First-principles data

crystal	space group	case	method	remark	result
monoclinic NaMnF4	P21/c	at 300 K	r2SCAN+U	-	phonon thermal conductivity along the a axis 2.0 W m-1 K-1; κ_lat (b axis) 2.7 W m-1 K-1; c-axis lattice thermal conductivity 3.1 W m-1 K-1
rhombohedral Sr2InRh3O8	R3m	at 600 K	r²SCAN	-	phononic part of the thermal conductivity 1.6 W m-1 K-1; lattice thermal conductivity κ_l in the absence of isotopic disorder 1.6 W m-1 K-1; lattice contribution to the thermal conductivity with 100 nm grains 1.5 W m-1 K-1; lattice contribution to the thermal diffusivity 0.58 mm²/s; constant-volume heat capacity 2.73 MJ/(m³ K); anharmonic phonon line width in % of frequency (heat-capacity-weighted average) 6.5
inverse spinel copper(II) gallate	Imma	at 600 K	r²SCAN	-	phononic part of the thermal conductivity 10 W m-1 K-1; lattice thermal conductivity κ_l in the absence of isotopic disorder 10 W m-1 K-1; lattice contribution to the thermal conductivity with 100 nm grains 6.4 W m-1 K-1; lattice contribution to the thermal diffusivity 2.7 mm²/s; constant-volume heat capacity 3.76 MJ/(m³ K); anharmonic phonon line width in % of frequency (heat-capacity-weighted average) 3.0
tetragonal Al2BiSb	I-42d	at 300 K	r2SCAN+rVV10	-	phononic part of the thermal conductivity 18 W m-1 K-1; lattice thermal conductivity κ_l in the absence of isotopic disorder 18 W m-1 K-1; lattice contribution to the thermal conductivity with 100 nm grains 6.2 W m-1 K-1; lattice contribution to the thermal diffusivity 15 mm²/s; constant-volume heat capacity 1.25 MJ/(m³ K); anharmonic phonon line width in % of frequency (heat-capacity-weighted average) 0.27
rhombohedral Ba4Mn3HfO12	R-3m	at 600 K	r2SCAN+U	-	phonon thermal conductivity along the a axis 2.8 W m-1 K-1; κ_lat (b axis) 2.8 W m-1 K-1; c-axis lattice thermal conductivity 3.0 W m-1 K-1
orthorhombic erbium(III) sulfide	Pnma	at 300 K	r²SCAN	-	phonon thermal conductivity along the a axis 2.9 W m-1 K-1; κ_lat (b axis) 4.5 W m-1 K-1; c-axis lattice thermal conductivity 3.0 W m-1 K-1
hexagonal NaSm3GeS7	P63	at 300 K	r²SCAN	-	phonon thermal conductivity along the a axis 1.9 W m-1 K-1; κ_lat (b axis) 1.9 W m-1 K-1; c-axis lattice thermal conductivity 2.5 W m-1 K-1
monoclinic Bi2FeSnO6	P21/c	at 300 K	r2SCAN+U	-	phononic part of the thermal conductivity 1.9 W m-1 K-1; lattice thermal conductivity κ_l in the absence of isotopic disorder 1.9 W m-1 K-1; lattice contribution to the thermal conductivity with 100 nm grains 1.6 W m-1 K-1; lattice contribution to the thermal diffusivity 0.70 mm²/s; constant-volume heat capacity 2.66 MJ/(m³ K); anharmonic phonon line width in % of frequency (heat-capacity-weighted average) 4.9
monoclinic Sr2Mn(BO3)2	C2/m	at 300 K	r2SCAN+U	-	phononic part of the thermal conductivity 2.9 W m-1 K-1; lattice thermal conductivity κ_l in the absence of isotopic disorder 3.0 W m-1 K-1; lattice contribution to the thermal conductivity with 100 nm grains 2.4 W m-1 K-1; lattice contribution to the thermal diffusivity 1.2 mm²/s; constant-volume heat capacity 2.44 MJ/(m³ K); anharmonic phonon line width in % of frequency (heat-capacity-weighted average) 2.8
defect chalcopyrite manganese thiogallate	-	at 300 K	r²SCAN	-	phononic part of the thermal conductivity 12 W m-1 K-1; lattice thermal conductivity κ_l in the absence of isotopic disorder 12 W m-1 K-1; lattice contribution to the thermal conductivity with 100 nm grains 5.3 W m-1 K-1; lattice contribution to the thermal diffusivity 6.9 mm²/s; constant-volume heat capacity 1.69 MJ/(m³ K); anharmonic phonon line width in % of frequency (heat-capacity-weighted average) 0.94
monoclinic Nd3Si2S8I	C2/c	at 600 K	r²SCAN	-	phononic part of the thermal conductivity 0.59 W m-1 K-1; lattice thermal conductivity κ_l in the absence of isotopic disorder 0.60 W m-1 K-1; lattice contribution to the thermal conductivity with 100 nm grains 0.55 W m-1 K-1; lattice contribution to the thermal diffusivity 0.36 mm²/s; constant-volume heat capacity 1.66 MJ/(m³ K); anharmonic phonon line width in % of frequency (heat-capacity-weighted average) 5.7
orthorhombic LaMg2NbN4	Pmn21	at 300 K	r²SCAN	-	phonon thermal conductivity along the a axis 12 W m-1 K-1; κ_lat (b axis) 5.6 W m-1 K-1; c-axis lattice thermal conductivity 8.5 W m-1 K-1
triclinic YPSe2S2	P-1	at 600 K	r2SCAN+rVV10	-	phononic part of the thermal conductivity 1.1 W m-1 K-1; lattice thermal conductivity κ_l in the absence of isotopic disorder 1.1 W m-1 K-1; lattice contribution to the thermal conductivity with 100 nm grains 0.90 W m-1 K-1; lattice contribution to the thermal diffusivity 0.67 mm²/s; constant-volume heat capacity 1.61 MJ/(m³ K); anharmonic phonon line width in % of frequency (heat-capacity-weighted average) 3.4
Zr9S2	I41/amd	at 600 K	r²SCAN	metallic, and in good metals electrons carry most of the heat; the lattice part leaves out scattering by electrons, so may be too high	phonon thermal conductivity along the a axis 2.4 W m-1 K-1; κ_lat (b axis) 2.4 W m-1 K-1; c-axis lattice thermal conductivity 2.1 W m-1 K-1
monoclinic LiAlP2S6	C2/c	at 300 K	r2SCAN+rVV10	-	phonon thermal conductivity along the a axis 5.5 W m-1 K-1; κ_lat (b axis) 5.6 W m-1 K-1; c-axis lattice thermal conductivity 1.4 W m-1 K-1
CaRuO4	Pbcn	at 600 K	r²SCAN	-	phonon thermal conductivity along the a axis 1.4 W m-1 K-1; κ_lat (b axis) 1.3 W m-1 K-1; c-axis lattice thermal conductivity 1.9 W m-1 K-1